Calculated properties

Calculations on chalcopyrite CuAlS2 (temperature: 300, mass of: Cu, mass: 6.9) with Boltzmann equation in r2SCAN+rVV10, with Cu's mass set to 6.9 yield a mean lattice thermal conductivity at 300 K by the Boltzmann equation in r2SCAN, with one element's mass changed of 47.08 W/(m K), a lattice thermal conductivity in its best direction at 300 K by the Boltzmann equation in r2SCAN, with one element's mass changed of 50.06 W/(m K), a lattice thermal conductivity in its worst direction at 300 K by the Boltzmann equation in r2SCAN, with one element's mass changed of 45.58 W/(m K), a ratio of the best direction's lattice thermal conductivity to the worst's at 300 K by the Boltzmann equation in r2SCAN, with one element's mass changed of 1.10, a mean lattice thermal conductivity with one isotope of each element at 300 K by the Boltzmann equation in r2SCAN, with one element's mass changed of 47.62 W/(m K) and a mean width of the phonons, as a share of their frequency, at 300 K by the Boltzmann equation in r2SCAN, with one element's mass changed of 1.19 %.

With Boltzmann equation in r2SCAN, with Cd's mass set to 40.1, we obtain for monoclinic Cd2UO5 in C2/c, No. 15 (temperature: 300, mass of: Cd, mass: 40.1) a mean lattice thermal conductivity at 300 K by the Boltzmann equation in r2SCAN, with one element's mass changed of 1.84 W/(m K), a lattice thermal conductivity in its best direction at 300 K by the Boltzmann equation in r2SCAN, with one element's mass changed of 2.32 W/(m K), a lattice thermal conductivity in its worst direction at 300 K by the Boltzmann equation in r2SCAN, with one element's mass changed of 1.54 W/(m K), a ratio of the best direction's lattice thermal conductivity to the worst's at 300 K by the Boltzmann equation in r2SCAN, with one element's mass changed of 1.50, a mean lattice thermal conductivity with one isotope of each element at 300 K by the Boltzmann equation in r2SCAN, with one element's mass changed of 1.84 W/(m K) and a mean width of the phonons, as a share of their frequency, at 300 K by the Boltzmann equation in r2SCAN, with one element's mass changed of 5.91 %.

Calculations on CuHg2AlTe4 in I-4 (temperature: 300, mass of: Hg, mass: 112.4) with Boltzmann equation in r2SCAN+rVV10, with Hg's mass set to 112.4 yield a mean lattice thermal conductivity at 300 K by the Boltzmann equation in r2SCAN, with one element's mass changed of 1.64 W/(m K), a lattice thermal conductivity in its best direction at 300 K by the Boltzmann equation in r2SCAN, with one element's mass changed of 1.66 W/(m K), a lattice thermal conductivity in its worst direction at 300 K by the Boltzmann equation in r2SCAN, with one element's mass changed of 1.62 W/(m K), a ratio of the best direction's lattice thermal conductivity to the worst's at 300 K by the Boltzmann equation in r2SCAN, with one element's mass changed of 1.02, a mean lattice thermal conductivity with one isotope of each element at 300 K by the Boltzmann equation in r2SCAN, with one element's mass changed of 1.65 W/(m K) and a mean width of the phonons, as a share of their frequency, at 300 K by the Boltzmann equation in r2SCAN, with one element's mass changed of 3.58 %.

Calculations on chalcopyrite MgSiAs2 (temperature: 300, mass of: Si, mass: 116.2) with Boltzmann equation in r2SCAN, with Si's mass set to 116.2 yield a mean lattice thermal conductivity at 300 K by the Boltzmann equation in r2SCAN, with one element's mass changed of 15.06 W/(m K), a lattice thermal conductivity in its best direction at 300 K by the Boltzmann equation in r2SCAN, with one element's mass changed of 15.94 W/(m K), a lattice thermal conductivity in its worst direction at 300 K by the Boltzmann equation in r2SCAN, with one element's mass changed of 14.61 W/(m K), a ratio of the best direction's lattice thermal conductivity to the worst's at 300 K by the Boltzmann equation in r2SCAN, with one element's mass changed of 1.09, a mean lattice thermal conductivity with one isotope of each element at 300 K by the Boltzmann equation in r2SCAN, with one element's mass changed of 15.29 W/(m K) and a mean width of the phonons, as a share of their frequency, at 300 K by the Boltzmann equation in r2SCAN, with one element's mass changed of 0.60 %.

With Boltzmann equation in r2SCAN, with Ge's mass set to 28, we obtain for cubic Mg2GeO4 in Fd-3m, No. 227 (temperature: 300, mass of: Ge, mass: 28.0) a mean lattice thermal conductivity at 300 K by the Boltzmann equation in r2SCAN, with one element's mass changed of 42.40 W/(m K), a lattice thermal conductivity in its best direction at 300 K by the Boltzmann equation in r2SCAN, with one element's mass changed of 42.40 W/(m K), a lattice thermal conductivity in its worst direction at 300 K by the Boltzmann equation in r2SCAN, with one element's mass changed of 42.40 W/(m K), a ratio of the best direction's lattice thermal conductivity to the worst's at 300 K by the Boltzmann equation in r2SCAN, with one element's mass changed of 1.00, a mean lattice thermal conductivity with one isotope of each element at 300 K by the Boltzmann equation in r2SCAN, with one element's mass changed of 44.37 W/(m K) and a mean width of the phonons, as a share of their frequency, at 300 K by the Boltzmann equation in r2SCAN, with one element's mass changed of 0.71 %.

With Boltzmann equation in r2SCAN, with Li's mass set to 85.5, we obtain for Li2B2S5 in Cmcm (temperature: 300, mass of: Li, mass: 85.5) a mean lattice thermal conductivity at 300 K by the Boltzmann equation in r2SCAN, with one element's mass changed of 1.21 W/(m K), a lattice thermal conductivity in its best direction at 300 K by the Boltzmann equation in r2SCAN, with one element's mass changed of 1.42 W/(m K), a lattice thermal conductivity in its worst direction at 300 K by the Boltzmann equation in r2SCAN, with one element's mass changed of 0.99 W/(m K), a ratio of the best direction's lattice thermal conductivity to the worst's at 300 K by the Boltzmann equation in r2SCAN, with one element's mass changed of 1.43, a mean lattice thermal conductivity with one isotope of each element at 300 K by the Boltzmann equation in r2SCAN, with one element's mass changed of 1.25 W/(m K) and a mean width of the phonons, as a share of their frequency, at 300 K by the Boltzmann equation in r2SCAN, with one element's mass changed of 5.10 %.

With Boltzmann equation in r2SCAN+rVV10, with Se's mass set to 32, we obtain for tetragonal Y2SnSe in I41/amd, No. 141 (temperature: 300, mass of: Se, mass: 32.0) (remark: without scattering by electrons; metallic, and in good metals electrons carry most of the heat; the lattice part leaves out scattering by electrons, so may be too high) a mean lattice thermal conductivity at 300 K by the Boltzmann equation in r2SCAN, with one element's mass changed of 13.12 W/(m K), a lattice thermal conductivity in its best direction at 300 K by the Boltzmann equation in r2SCAN, with one element's mass changed of 14.98 W/(m K), a lattice thermal conductivity in its worst direction at 300 K by the Boltzmann equation in r2SCAN, with one element's mass changed of 9.41 W/(m K), a ratio of the best direction's lattice thermal conductivity to the worst's at 300 K by the Boltzmann equation in r2SCAN, with one element's mass changed of 1.59, a mean lattice thermal conductivity with one isotope of each element at 300 K by the Boltzmann equation in r2SCAN, with one element's mass changed of 13.47 W/(m K) and a lattice thermal conductivity along a at 300 K by the Boltzmann equation in r2SCAN, with one element's mass changed of 14.98 W/(m K).

With Boltzmann equation in r2SCAN, with Mg's mass set to 10.7, we obtain for orthorhombic MgZn3O4 in Pmn21, No. 31 (temperature: 300, mass of: Mg, mass: 10.7) a mean lattice thermal conductivity at 300 K by the Boltzmann equation in r2SCAN, with one element's mass changed of 25.15 W/(m K), a lattice thermal conductivity in its best direction at 300 K by the Boltzmann equation in r2SCAN, with one element's mass changed of 27.91 W/(m K), a lattice thermal conductivity in its worst direction at 300 K by the Boltzmann equation in r2SCAN, with one element's mass changed of 23.22 W/(m K), a ratio of the best direction's lattice thermal conductivity to the worst's at 300 K by the Boltzmann equation in r2SCAN, with one element's mass changed of 1.20, a mean lattice thermal conductivity with one isotope of each element at 300 K by the Boltzmann equation in r2SCAN, with one element's mass changed of 26.77 W/(m K) and a mean width of the phonons, as a share of their frequency, at 300 K by the Boltzmann equation in r2SCAN, with one element's mass changed of 0.99 %.

Calculations on painite (CaAl9ZrO15(BO3)) (temperature: 300, mass of: Zr, mass: 178.5) with Boltzmann equation in r2SCAN, with Zr's mass set to 178.5 yield a mean lattice thermal conductivity at 300 K by the Boltzmann equation in r2SCAN, with one element's mass changed of 5.40 W/(m K), a lattice thermal conductivity in its best direction at 300 K by the Boltzmann equation in r2SCAN, with one element's mass changed of 7.15 W/(m K), a lattice thermal conductivity in its worst direction at 300 K by the Boltzmann equation in r2SCAN, with one element's mass changed of 4.52 W/(m K), a ratio of the best direction's lattice thermal conductivity to the worst's at 300 K by the Boltzmann equation in r2SCAN, with one element's mass changed of 1.58, a mean lattice thermal conductivity with one isotope of each element at 300 K by the Boltzmann equation in r2SCAN, with one element's mass changed of 5.52 W/(m K) and a mean width of the phonons, as a share of their frequency, at 300 K by the Boltzmann equation in r2SCAN, with one element's mass changed of 1.28 %.

With Boltzmann equation in r2SCAN, with Mg's mass set to 40.1, we obtain for hexagonal Mg3SiO5 in P63mc, No. 186 (temperature: 300, mass of: Mg, mass: 40.1) a mean lattice thermal conductivity at 300 K by the Boltzmann equation in r2SCAN, with one element's mass changed of 1.79 W/(m K), a lattice thermal conductivity in its best direction at 300 K by the Boltzmann equation in r2SCAN, with one element's mass changed of 2.16 W/(m K), a lattice thermal conductivity in its worst direction at 300 K by the Boltzmann equation in r2SCAN, with one element's mass changed of 1.61 W/(m K), a ratio of the best direction's lattice thermal conductivity to the worst's at 300 K by the Boltzmann equation in r2SCAN, with one element's mass changed of 1.34, a mean lattice thermal conductivity with one isotope of each element at 300 K by the Boltzmann equation in r2SCAN, with one element's mass changed of 1.81 W/(m K) and a mean width of the phonons, as a share of their frequency, at 300 K by the Boltzmann equation in r2SCAN, with one element's mass changed of 6.24 %.

With Boltzmann equation in r2SCAN, with Al's mass set to 69.7, we obtain for tetragonal Ag2GaAlS4 in I-4, No. 82 (temperature: 300, mass of: Al, mass: 69.7) a mean lattice thermal conductivity at 300 K by the Boltzmann equation in r2SCAN, with one element's mass changed of 1.04 W/(m K), a lattice thermal conductivity in its best direction at 300 K by the Boltzmann equation in r2SCAN, with one element's mass changed of 1.11 W/(m K), a lattice thermal conductivity in its worst direction at 300 K by the Boltzmann equation in r2SCAN, with one element's mass changed of 0.92 W/(m K), a ratio of the best direction's lattice thermal conductivity to the worst's at 300 K by the Boltzmann equation in r2SCAN, with one element's mass changed of 1.20, a mean lattice thermal conductivity with one isotope of each element at 300 K by the Boltzmann equation in r2SCAN, with one element's mass changed of 1.05 W/(m K) and a mean width of the phonons, as a share of their frequency, at 300 K by the Boltzmann equation in r2SCAN, with one element's mass changed of 3.66 %.

With Boltzmann equation in r2SCAN, with Mg's mass set to 88.8, we obtain for AgMg2GaTe4 in I-42m (temperature: 300, mass of: Mg, mass: 88.8) a mean lattice thermal conductivity at 300 K by the Boltzmann equation in r2SCAN, with one element's mass changed of 2.72 W/(m K), a lattice thermal conductivity in its best direction at 300 K by the Boltzmann equation in r2SCAN, with one element's mass changed of 2.78 W/(m K), a lattice thermal conductivity in its worst direction at 300 K by the Boltzmann equation in r2SCAN, with one element's mass changed of 2.69 W/(m K), a ratio of the best direction's lattice thermal conductivity to the worst's at 300 K by the Boltzmann equation in r2SCAN, with one element's mass changed of 1.03, a mean lattice thermal conductivity with one isotope of each element at 300 K by the Boltzmann equation in r2SCAN, with one element's mass changed of 2.75 W/(m K) and a mean width of the phonons, as a share of their frequency, at 300 K by the Boltzmann equation in r2SCAN, with one element's mass changed of 1.83 %.

With Boltzmann equation in r2SCAN, with Hg's mass set to 112.4, we obtain for tetragonal Hg2GeSiP4 in I-4, No. 82 (temperature: 300, mass of: Hg, mass: 112.4) a mean lattice thermal conductivity at 300 K by the Boltzmann equation in r2SCAN, with one element's mass changed of 3.59 W/(m K), a lattice thermal conductivity in its best direction at 300 K by the Boltzmann equation in r2SCAN, with one element's mass changed of 3.73 W/(m K), a lattice thermal conductivity in its worst direction at 300 K by the Boltzmann equation in r2SCAN, with one element's mass changed of 3.31 W/(m K), a ratio of the best direction's lattice thermal conductivity to the worst's at 300 K by the Boltzmann equation in r2SCAN, with one element's mass changed of 1.13, a mean lattice thermal conductivity with one isotope of each element at 300 K by the Boltzmann equation in r2SCAN, with one element's mass changed of 3.62 W/(m K) and a mean width of the phonons, as a share of their frequency, at 300 K by the Boltzmann equation in r2SCAN, with one element's mass changed of 1.69 %.

Calculations on cubic Sr3BiN in Pm-3m, No. 221 (temperature: 300, grain: 50, mass of: Sr, mass: 40.1) with Boltzmann equation in r2SCAN, with Sr's mass set to 40.1 yield a mean lattice thermal conductivity at 300 K by the Boltzmann equation in r2SCAN, with one element's mass changed of 3.36 W/(m K), a lattice thermal conductivity in its best direction at 300 K by the Boltzmann equation in r2SCAN, with one element's mass changed of 3.36 W/(m K), a lattice thermal conductivity in its worst direction at 300 K by the Boltzmann equation in r2SCAN, with one element's mass changed of 3.36 W/(m K), a ratio of the best direction's lattice thermal conductivity to the worst's at 300 K by the Boltzmann equation in r2SCAN, with one element's mass changed of 1.00, a mean lattice thermal conductivity with one isotope of each element at 300 K by the Boltzmann equation in r2SCAN, with one element's mass changed of 3.36 W/(m K) and a mean width of the phonons, as a share of their frequency, at 300 K by the Boltzmann equation in r2SCAN, with one element's mass changed of 3.19 %.

With Boltzmann equation in r2SCAN+rVV10, with O's mass set to 32.1, we obtain for HfO2 in P-3m1 (temperature: 300, mass of: O, mass: 32.1) a mean lattice thermal conductivity at 300 K by the Boltzmann equation in r2SCAN, with one element's mass changed of 10.94 W/(m K), a lattice thermal conductivity in its best direction at 300 K by the Boltzmann equation in r2SCAN, with one element's mass changed of 14.74 W/(m K), a lattice thermal conductivity in its worst direction at 300 K by the Boltzmann equation in r2SCAN, with one element's mass changed of 3.32 W/(m K), a ratio of the best direction's lattice thermal conductivity to the worst's at 300 K by the Boltzmann equation in r2SCAN, with one element's mass changed of 4.44, a mean lattice thermal conductivity with one isotope of each element at 300 K by the Boltzmann equation in r2SCAN, with one element's mass changed of 10.96 W/(m K) and a mean width of the phonons, as a share of their frequency, at 300 K by the Boltzmann equation in r2SCAN, with one element's mass changed of 2.50 %.

Calculations on trigonal CaSiTeO6 in P312, No. 149 (temperature: 300, mass of: Ca, mass: 10.0) with Boltzmann equation in r2SCAN, with Ca's mass set to 10 yield a mean lattice thermal conductivity at 300 K by the Boltzmann equation in r2SCAN, with one element's mass changed of 17.41 W/(m K), a lattice thermal conductivity in its best direction at 300 K by the Boltzmann equation in r2SCAN, with one element's mass changed of 22.44 W/(m K), a lattice thermal conductivity in its worst direction at 300 K by the Boltzmann equation in r2SCAN, with one element's mass changed of 7.34 W/(m K), a ratio of the best direction's lattice thermal conductivity to the worst's at 300 K by the Boltzmann equation in r2SCAN, with one element's mass changed of 3.06, a mean lattice thermal conductivity with one isotope of each element at 300 K by the Boltzmann equation in r2SCAN, with one element's mass changed of 17.86 W/(m K) and a mean width of the phonons, as a share of their frequency, at 300 K by the Boltzmann equation in r2SCAN, with one element's mass changed of 1.00 %.